Simulation summary

r2SCAN + spin-orbit coupling gives p-type carriers in Nb₂PdS₅ [No. 12] (remark: The undoped crystal's own electrons and holes change the coefficient by 10 μV/K or more up to 10²¹ per cm³ at 300 K, up to 10²¹ at 600 K and up to 10²¹ at 900 K, and the second set's often at heavier doping and lower temperature too. Those values, of which some even have their sign reversed, hang on the overlap, and on giving electrons and holes the same relaxation time. r2SCAN can close a real gap. HSE06 gives these bands no gap) a largest ratio of power factor to scattering time at 300 K of 0.98 ×10¹⁰ W/(m K² s), a largest ratio of power factor to scattering time at 600 K of 0.43 ×10¹⁰ W/(m K² s) and a largest ratio of power factor to scattering time at 900 K of 0.13 ×10¹⁰ W/(m K² s).
r²SCAN predicts that hexagonal WN [No. 187] (remark: has imaginary modes; without LO-TO splitting) has a highest optical phonon frequency at Γ of 474 1/cm.
r2SCAN and r2SCAN+rVV10 predicts that In₃PS₃ [No. 31] (remark: signs depend on the cell's orientation) has an electro-optic tensor element r51 of -7.79 pm/V, an electro-optic tensor element r13 of -2.87 pm/V, an electro-optic tensor element r23 of 2.75 pm/V, an electro-optic tensor element r42 of 2.56 pm/V and an electro-optic tensor element r33 of -0.43 pm/V.
r2SCAN+rVV10 predicts that Ba₃Sc₂S₆ [No. 139] has a maximum phonon frequency of 426 1/cm, an ω_LO,max at Γ of 426 1/cm, a ⟨ω_ph⟩ of 177 1/cm, a θ_D (from mean phonon frequency) of 339 K, a maximum phonon gap of 0 1/cm and a zero-point vibrational energy (ZPVE) of 32.9 meV per atom.
r²SCAN predicts that CuIrSiS4 [Imma] (at 300 K) has a phonon frequency below which 50% of the heat is carried for a grain size of 100 nm of 79 1/cm and a phonon frequency below which 90% of the heat is carried for a grain size of 100 nm of 209 1/cm.
r²SCAN predicts that LiN3·H2O [P63/mcm] (remark: has imaginary modes) has a high-frequency dielectric constant ε_∞ of 2.55, a refractive index of 1.60, a birefringence Δn of 0.242, a below-bandgap Fresnel reflectance of 0.053, an electronic polarizability of 5.42 Å³ per formula unit and a maximum polar-mode LO frequency ω_LO of 3575 1/cm.
r2SCAN + spin-orbit coupling gives ordered In₀.₈₇₅Al₀.₁₂₅As [No. 216] (remark: The undoped crystal's own electrons and holes change the coefficient by 10 μV/K or more up to 10¹⁸ per cm³ at 600 K and up to 10¹⁹ at 900 K, and the second set's often at heavier doping and lower temperature too. Those values, of which some even have their sign reversed, hang on the gap, and on giving electrons and holes the same relaxation time. r2SCAN usually makes a gap too narrow. HSE06 gives these bands a gap of 0.63 eV) an intrinsic Seebeck coefficient at 300 K with DOS scattering of -480 uV/K, an intrinsic Seebeck coefficient at 600 K with DOS scattering of -214 uV/K and an intrinsic Seebeck coefficient at 900 K with DOS scattering of -136 uV/K.
r2SCAN + spin-orbit coupling gives BiIn₃S₄ [No. 9] (remark: The undoped crystal's own electrons and holes change the coefficient by 10 μV/K or more up to 10¹⁸ per cm³ at 600 K and up to 10¹⁹ at 900 K, and the second set's often at heavier doping and lower temperature too. Those values, of which some even have their sign reversed, hang on the gap, and on giving electrons and holes the same relaxation time. r2SCAN usually makes a gap too narrow. HSE06 gives these bands a gap of 1.05 eV) a σ/τ in the direction of maximum conductivity at zero doping and T = 600 K of 0.0039 ×10¹⁸ per Ω m s, a σ/τ in the direction of maximum conductivity at zero doping and T = 900 K of 0.089 ×10¹⁸ per Ω m s, a σ/τ (no doping, second principal direction, T = 600 K) of 0.0022 ×10¹⁸ per Ω m s, a σ/τ (no doping, second principal direction, T = 900 K) of 0.051 ×10¹⁸ per Ω m s, a smallest eigenvalue of the σ/τ tensor at zero doping and 600 K of 0.0021 ×10¹⁸ per Ω m s and a smallest eigenvalue of the σ/τ tensor at zero doping and 900 K of 0.048 ×10¹⁸ per Ω m s.
r2SCAN + spin-orbit coupling predicts that p-type carriers in CaSn₄Te₅ [No. 139] (remark: The undoped crystal's own electrons and holes change the coefficient by 10 μV/K or more up to 10¹⁹ per cm³ at 600 K and up to 10¹⁹ at 900 K, and the second set's often at heavier doping and lower temperature too. Those values hang on the gap, and on giving electrons and holes the same relaxation time. r2SCAN usually makes a gap too narrow. HSE06 gives these bands a gap of 0.32 eV) has a S (600 K, doping 1e+18 cm⁻³) of 155 uV/K, a S (600 K, doping 1e+19 cm⁻³) of 225 uV/K, a S (600 K, doping 1e+20 cm⁻³) of 134 uV/K and a S (600 K, doping 1e+21 cm⁻³) of 46 uV/K.
r²SCAN predicts that BiMgO(PO₄) [No. 14] has a mass-specific isochoric heat capacity at 298 K of 0.405 J/g·K.
r2SCAN + spin-orbit coupling gives electron transport in monoclinic GeP [No. 12] (remark: The undoped crystal's own electrons and holes change the coefficient by 10 μV/K or more up to 10¹⁹ per cm³ at 900 K, and the second set's often at heavier doping and lower temperature too. Those values hang on the gap, and on giving electrons and holes the same relaxation time. r2SCAN usually makes a gap too narrow. HSE06 gives these bands a gap of 1.10 eV) a S (600 K, doping 1e+18 cm⁻³) of -620 uV/K, a S (600 K, doping 1e+19 cm⁻³) of -429 uV/K, a S (600 K, doping 1e+20 cm⁻³) of -247 uV/K and a S (600 K, doping 1e+21 cm⁻³) of -116 uV/K.
r²SCAN gives ordered Mg₀.₅Zn₀.₅Se [No. 122] a refractive index for light polarized perpendicular to the c axis of 2.270 and an index of refraction for c-polarized light of 2.286.